DFT results

1. ferroelectric Pca2_1 Hf0.5Zr0.5O2(001) film sandwiched between Mo(110) electrodes under short-circuit conditions, 8 cation planes thick, ordered alloy, bcc Mo strained to fit the film, abrupt single-domain model, polarization counted from cubic fluorite, with Ti in place of the metal of the electrode's first plane at its top interface, at the top electrode: PBEsol with a finer k-mesh on r2SCAN+rVV10 geometries (remark: the same calculation in r2SCAN+rVV10 missed its lab check; a band edge is near the Fermi level in r2SCAN+rVV10, so carriers may spill into the film; electrons in the film probably pin an interface's barrier; includes any change in the interface's bonding) electron barrier change ΔΦn upon polarization switching (away from the electrode minus toward it) 0.62 eV
2. α-cristobalite SiO2(101) with 4.9 single silanols per nm², gain peak (mostly the O-H stretch of OH bonded to Hf and O) in the infrared difference spectrum (after less before, reacting groups only, field normal to the surface, 20 cm-1 line width) of the step O-HfCl3* + H2O2 → O-HfCl2(OOH)* + HCl (earlier: HfCl4 binds at O-H and loses Cl as HCl), 1.6 nm² cell: r2SCAN+rVV10 (remark: not checked against measurements; the product may have lower forms) height-matched single-line IR intensity gained per simulation cell 49 km/mol
3. hydroxylated wurtzite ZnO(10-10) with 3.0 on-top OH, 3.0 μ-OH and 3.0 H2O per square nanometre, surface O atom (bonded to H and Zn, and to Al of the adsorbate; donating an H bond to O; level with the adsorbate-free surface's top heavy atom) beside the adsorbed product of the step O-H* + AlMe3 → O-AlMe2* + CH4, surface concentration Γ = 0.75 nm⁻²: r2SCAN on r2SCAN+rVV10 geometries (remark: the product may have lower forms) net Bader charge of the oxygen atom in the ground state -1.46 e, net Bader charge of the core-ionized oxygen atom, core-hole charge included -0.94 e
4. gaseous Mn(OH)(Me-amd)⁻, quintet, anion of: (N,N'-dimethylacetamidinato)(hydroxo)manganese: r2SCAN-D4//ωB97X-D3(BJ) Eel(septet) − Eel(quintet) 0.14 eV
5. free monolayer of h-BN, one impact of a neutral 25 eV Ar atom, incident along the normal, on a line that passes 0.71 Å from B at the top and 0.73 Å from N at the top, slab at 0 K, at the moment of the greatest force on the projectile: PBEsol on r2SCAN geometries (remark: not checked against measurements; one trajectory, not a mean) PE vs. resting slab + distant projectile 11.07 eV
6. Ru(0001) with a quarter monolayer of atomic oxygen adsorbed at hcp hollows in a (2×2) arrangement, F atom (bonded to Ti, and to Ru of the surface; one of 2 alike) of intact adsorbed TiF4, surface concentration Γ = 0.99 nm⁻²: RPBE ΔSCF on r2SCAN+rVV10 geometries (remark: its lab check passed, but had no case like this; a bond of the surface opens) F 1s core-level binding energy relative to EF (calibrated against one experimental peak) 683.67 eV
7. amorphous 4:1:1 indium-gallium-zinc oxide, O atom (bonded to 3 In and 1 Zn at 1.95 to 2.25 Å), sample 5, generated by quenching, no defect introduced: HSE06 on r2SCAN geometries (remark: such values missed their lab check; a learned potential made the glass) ¹⁷O quadrupole coupling C_Q (eQV_zz/h) 4.67 MHz
8. reaction in which OH⁻, accompanied by N(CH3)4⁺, splits the Si–N bond of the silicon nitride model fragment Si(NHSiH3)(NH2)2-NH2 in an aqueous medium, explicit solvation by 3 extra waters, 1 molar etchant in preassociated form, associative channel: ωB97M-V/C-PCM//B3LYP-D4 (remark: this method missed its lab check; the change with temperature is unreliable; ωB97M-V's Si-N barriers are far below those from measured etch rates) log10(k_Eyring/s⁻¹) per bond at 80 °C with 1 mol/L pre-associated etchant -0.1
9. formation of Rh(PF3)4 and HCl from RhH(PF3)4 and a free Cl atom via gas-phase abstraction: PW6B95-D3(BJ)//ωB97X-D3(BJ) (remark: the same calculation in ωB97M-V missed its lab check on transition metals' reaction enthalpies) ΔrH(298 K) -119.7 kJ mol⁻¹
10. alpha-Al2O3 (R-3c), Sc on Al's site, in its lowest form at each charge: DD-r2SCAN (remark: the supercell may bias an open shell's anisotropy; not checked against measurements) lowest eigenvalue of the elastic dipole tensor in charge state -1, with the Fermi level at the VBM (positive for lattice expansion) 9.2 eV, P2 (principal elastic dipole components ordered P1 ≤ P2 ≤ P3, positive = expansive), q = -1, EF = E_VBM 22.9 eV, P1 in the -1 charge state for EF = Ev (elastic dipole principal values ordered P1 ≥ P2 ≥ P3, positive for dilatation of the crystal) 24.1 eV
11. amorphous 1:2:1 indium-gallium-zinc oxide, O atom (bonded to 2 Ga and 1 Zn; 3.76 Å from the defect) at interstitial H (charge +1; as a hydroxyl; nearest metals Zn at 2.4 Å, Ga at 2.4 Å, In at 2.6 Å, In at 2.6 Å and In at 2.7 Å): HSE06 on r2SCAN geometries (remark: such values missed their lab check; a learned potential made the glass) ¹⁷O quadrupole coupling C_Q (eQV_zz/h) 6.57 MHz
12. reaction Rh(EtCp)(chd)* + O* → Rh(cyclo[CH2CHCHCHCHCH])(EtCp)* + OH* on Rh(100), chd: 1,3-cyclohexadiene: rev-vdW-DF2 C-H bond length in the transition state (breaking bond) 1.45 Å, H-O bond length in the transition state (forming bond) 1.18 Å, imaginary frequency of the transition state (magnitude, rigid slab) 1282 cm-1, net adsorbate charge at the transition state from Bader analysis -0.41 e, ZPE correction to the forward barrier -0.14 eV
13. silicon-rich hydrogenated amorphous silicon nitride (SiN:H) with 13% H (modelled as Si52N56H16), one Ar atom, at one cell's bottleneck, in a ring of 8 Si and 5 N atoms, centred 1.39 Å from the nearest atom of the undisturbed glass, closest contact Ar to H 2.13 Å, at the transition state: r2SCAN+rVV10 (remark: the glass is a bond-switching model) q_Bader(Ar) -0.06 e, displacement of the most displaced atom of the amorphous host 1.43 Å, distortion energy of the glass matrix 1.34 eV
14. gas-phase dissociation PtHMe(cod) → PtH(cod) + CH3, cod: 1,5-cyclooctadiene: r2SCAN-D4//ωB97X-D3(BJ) (remark: not checked against measurements) bond dissociation energy at 0 K 2.90 eV
15. crystalline InAlP2 (P-4m2) with 6.8×10²⁰ cm⁻³ of Ge impurities at 6.25% In-site occupancy, long-range-ordered alloy, regularly spaced neutral dopants, constrained to the pristine r2SCAN cell, no SO coupling: TASK on r2SCAN geometries (remark: not checked against measurements; other states lie between the host-like edges) calculated doped-supercell band gap (filled to empty bands, sampled k-points) 0.097 eV
16. zinc-blende GaAs (F-43m), C on As's site next to Se on As's site, charge 0, Cs symmetry, local vibrational mode: the 2nd highest of 3: DFT (r2SCAN) Δω_harm (¹²C→¹³C at defect C) -20.9 cm-1
17. a-In-Ga-O (cation ratio In:Ga = 1:2), O atom (bonded to 1 In and 2 Ga; to 2 Ga without the defect; 3.00 Å from the defect) at an O vacancy holding two H (charge +2; as one H on metal and a hydroxyl; the missing O was bonded to 2 In and 1 Ga; nearest metals Ga at 1.9 Å, In at 2.7 Å, Ga at 3.0 Å, Ga at 3.2 Å and In at 3.4 Å): DFT (r2SCAN) (remark: such values missed their lab check; a learned potential made the glass) ¹⁷O quadrupole coupling C_Q (eQV_zz/h) 4.31 MHz, asymmetry parameter η of the electric field gradient tensor 0.08
18. a free-standing (101) film of 8 cation layers cut from tetragonal (P42/nmc) Hf0.5Zr0.5O2, indexed on a 3.6 × 3.6 × 5.2 Å cell, Hf and Zr in alternate planes, with 4 × (O replaced by 2 F) on each face per 45 Å² cell: r2SCAN+rVV10 (remark: not checked against measurements; it may have no barrier to the lower form; only metastable) magnitude of the in-plane relative cation–anion displacement in the middle of the slab 0.029 Å, unsigned cation–anion polar displacement along the film normal at mid-thickness 0.001 Å
19. Si2H6* → SiH3SiH2* + H* step on Si-terminated TaSi2(10-12) at a CH3 precoverage of 7.9 nm⁻², slab cell with a surface area of 1.53 nm²: RPBE//rev-vdW-DF2 (remark: the surface itself rearranges; an adsorbed state may be short-lived; it may split as it lands; the layer has a lower arrangement that the search missed; the layer rearranges into a higher form than its reference, and a lower one may exist; the barrier may be too low, as DFT didn't follow the whole path; the reactant is unbound in this method, so this means little) transition-state energy relative to the adsorbed reactant 1.10 eV
20. one C atom on free-standing graphene with a divacancy whose 4 rim atoms are replaced by N: RPBE-D3(0) on r2SCAN+rVV10 geometries (remark: barely checked against measurements) adsorption energy at the most favorable site (isolated-atom reference, positive if exothermic) 5.18 eV, deepest-site energy referenced to an adatom on the defect-free sheet -4.05 eV
21. amorphous In-Zn oxide (In:Zn = 1:5), O atom (bonded to 1 In and 3 Zn; 3.01 Å from the defect) at an O vacancy (charge 0; the missing O was bonded to 2 In and 2 Zn; nearest metals In at 1.5 Å, Zn at 2.0 Å, In at 2.5 Å, Zn at 2.5 Å and Zn at 3.3 Å): DFT (r2SCAN) (remark: not checked against measurements; a learned potential made the glass; includes a lasting rearrangement of the glass; with the core hole its sign may differ) initial-state ΔBE(O 1s) vs. the O mean in the defect-free film 0.58 eV, initial-state O 1s core-level binding energy shift relative to the same atom in the defect-free structure 0.29 eV
22. Mg segregated to the coincidence interface between Cu(001) and TiN(001), solute on an Cu site 0.8 Å from the interface, one per 0.83 nm², 13:9 cell match, 33.7° rotation, TiN strain 1.5% and 1.5%: DFT (r2SCAN) (remark: not checked against measurements; an idealized interface, with no sites tried inside the TiN) segregation energy relative to a substitutional site in bulk Cu (negative = favorable segregation) -0.44 eV
23. amorphous Ga-Zn oxide (Ga:Zn = 1:1), O atom (bonded to 1 Ga and 2 Zn; 3.42 Å from the defect) at interstitial H (charge -1; as H on metal; nearest metals Zn at 1.6 Å, Zn at 1.7 Å, Ga at 3.2 Å, Ga at 3.2 Å and Ga at 3.5 Å): HSE06 on r2SCAN geometries (remark: such values missed their lab check; a learned potential made the glass; usually not the lowest form at this charge; includes a lasting rearrangement of the glass) ¹⁷O quadrupole coupling C_Q (eQV_zz/h) 6.01 MHz
24. V_N near the Al2O3/Al0.25Ga0.75N(0001) interface, 6.1 Å into the Al0.25Ga0.75N from interface 2 (N-face (000-1) Al0.25Ga0.75N against Al2O3), site bonded to 4 Ga: hybrid DFT (HSE06) (remark: one site in one model) net magnetic moment (spin only) in charge state 0 1 μB, smallest Ga-Ga interatomic distance across the vacant site (charge state 0) 2.90 Å, maximum on-site spin moment from Hirshfeld partitioning, on Ga, charge state 0 0.16 μB
25. an O vacancy with 2 N in place of 2 O beside it near the interface of amorphous Al2O3 on amorphous InGaZn4O7, 0.1 Å into the amorphous Al2O3 from interface 1: hybrid DFT (HSE06) (remark: one site in one model; shallow levels aren't counted; involves a charge at which two N have bonded as N2 or its anion; the defect moves or rebonds away from this site; includes a wider rearrangement of the stack) energetically favored charge state with the Fermi level at the top of the valence band of amorphous InGaZn4O7 6 e
26. rocksalt magnesium oxide, manganese-on-magnesium substitution (Mn_Mg), spin-5/2 center with net charge 0 and approximately cubic (Oh) symmetry: r2SCAN on HSE06 geometries spin population summed over all Mg atoms 0.03 electrons, spin population summed over all Mn atoms 4.54 electrons, spin population summed over all O atoms 0.43 electrons
27. pristine molybdenum (110) substrate, C atom (in C5H5; bonded to H and 2 C, and to 2 Mo of the surface; one of 4 alike) of the adsorbed product of the step CoCp2 → Co(C5H5)* + C5H5*, surface concentration Γ = 0.89 nm⁻²: RPBE ΔSCF on r2SCAN+rVV10 geometries (remark: not checked against measurements; the product may have lower forms) XPS chemical shift of C 1s vs. C bonded to 4 H in CH4(g) (adsorbate-free surface work function added) -2.10 eV
28. Pbcn SnO2 (100) slab model (α-PbO2 prototype, 2 cation layers, no substrate), hkl relative to a 4.7 Å × 5.7 Å × 5.2 Å cell, unpassivated: HSE06 on r2SCAN+rVV10 geometries (remark: this method missed its lab check; the k-mesh can miss a band edge) average bulk-referenced IP of the two surfaces 9.63 eV
29. Ga2O3 (amorphous), O atom (bonded to 4 Ga at 1.85 to 2.16 Å), sample 6, generated by quenching, no defect introduced: DFT (r2SCAN) (remark: such values missed their lab check; a learned potential made the glass) ¹⁷O quadrupole coupling C_Q (eQV_zz/h) 2.07 MHz, asymmetry parameter η of the electric field gradient tensor 0.86
30. extra Ge atom in organosilicate low-k glass (SiCOH) with one methyl group bonded to each Si, averaged over the lowest-energy site in each cell: DFT (r2SCAN) (remark: not checked against measurements; the glass is a bond-switching model) (2+/0) charge transition level above the VBM 1.51 eV
31. V_N carrying 2 extra F atoms near the Al2SiO5/GaN(0001) heterointerface, at a depth of 1.5 Å in GaN, measured from interface 1 between its Ga face (0001) and Al2SiO5: hybrid DFT (HSE06) (remark: one site in one model; not checked against measurements) Eb relative to 2 isolated F atoms (Eb > 0 if bound), EF at the conduction band minimum of GaN 8.41 eV
32. triclinic ordered GeSe0.75S0.25 (P-1), silicon interstitial (Si_i), ordered phase of the alloy: r2SCAN+rVV10 Bader charge of the Si atom in charge state +4 2.26 e, Bader charge of the Si atom in charge state +2 1.77 e, Bader charge of the Si atom in charge state 0 0.78 e, Bader charge of the Si atom in charge state -2 0.61 e